{"compound": "alpha-PbO2-type F2Mn", "method": "r²SCAN+U shifted to the HSE06 gap", "threshold energy for direct absorption of 1 per micrometer [eV]": 5.65, "computed excess of the optical onset over the energy gap [eV]": 0.79, "threshold energy for direct absorption of 10 per micrometer [eV]": 6.86, "direct optical absorption coefficient α at λ = 589 nm [per μm]": 0.00, "ideal PCE at 0.5 μm absorber thickness (direct transitions only) [%]": 0.0}